At the r2SCAN meta-GGA level, La substituting for B (La_B) in zinc-blende boron phosphide [F-43m, No. 216] shows a nearest-neighbor La-P distance (charge state +1) of 2.49 angstrom, a La displacement from the ideal lattice site, charge state +1 of 0.80 angstrom, a nearest-neighbor La-P distance (charge state 0) of 2.55 angstrom and a La displacement from the ideal lattice site, charge state 0 of 0.79 angstrom.

At the DD-RSH-CAM level, La on Al's site in zinc-blende AlP [F-43m] (remark: this charge state isn't settled) shows a nearest-neighbor La-P distance (charge state +2) of 2.79 angstrom, a La displacement from the ideal lattice site, charge state +2 of 1.02 angstrom, a nearest-neighbor La-P distance (charge state +1) of 2.72 angstrom, a La displacement from the ideal lattice site, charge state +1 of 0.79 angstrom, a nearest-neighbor La-P distance (charge state 0) of 2.70 angstrom and a La displacement from the ideal lattice site, charge state 0 of 0.72 angstrom.